a-GaZnO (Ga:Zn = 5:1), Ga atom (with a share of the trapped electrons; neighbours O at 1.88, 1.90 and 1.97 Å; nearest metal Ga at 2.49 Å; 1.21 Å from the defect) at an O vacancy (charge 0; the missing O was bonded to 3 Ga; nearest metals Ga at 1.2 Å, Ga at 1.7 Å, Ga at 2.6 Å, Ga at 3.1 Å and Ga at 3.1 Å) / r²SCAN (remark: a learned potential made the glass; includes a lasting rearrangement of the glass) / gain of s electrons in the atom's sphere (relative to the same atom without the defect): 0.08
amorphous multicomponent oxide with In, Ga and Zn cations in a mole ratio of 1:3:6, Zn atom (with a share of the trapped electrons; neighbours O at 1.96, 2.02 and 2.03 Å; nearest metal Zn at 2.40 Å; 1.83 Å from the defect) at an O vacancy holding one H (charge -1; as H on metal; the missing O was bonded to 4 Zn; nearest metals Zn at 1.6 Å, Zn at 1.8 Å, Zn at 1.8 Å, Zn at 2.3 Å and Zn at 3.1 Å) / r²SCAN (remark: a learned potential made the glass; metals trap two of the electrons, and in HSE06 such forms are almost never as stable as charge +1) / gain of s electrons in the atom's sphere (relative to the same atom without the defect): 0.07
a-GaZnO (Ga:Zn = 1:1), Ga atom (with a share of the trapped electrons; neighbours O at 1.94, 1.94 and 1.96 Å; nearest metal Zn at 2.41 Å; 3.87 Å from the defect) at interstitial H (charge -1; as a hydroxyl; nearest metals Zn at 2.4 Å, Ga at 2.5 Å, Ga at 2.6 Å, Zn at 2.6 Å and Ga at 2.9 Å) / r²SCAN (remark: a learned potential made the glass; metals trap two of the electrons) / gain of s electrons in the atom's sphere (relative to the same atom without the defect): 0.15
amorphous InGaZnO4, In atom (with a share of the trapped electrons; neighbours O at 2.18, 2.48 and 2.50 Å; nearest metal Zn at 3.24 Å; 2.26 Å from the defect) at an O vacancy holding two H (charge 0; as one H on metal and a hydroxyl; the missing O was bonded to 3 In; nearest metals In at 2.0 Å, In at 2.2 Å, In at 2.3 Å, Zn at 3.0 Å and In at 3.2 Å) / r²SCAN (remark: a learned potential made the glass; includes a lasting rearrangement of the glass) / gain of s electrons in the atom's sphere (relative to the same atom without the defect): 0.43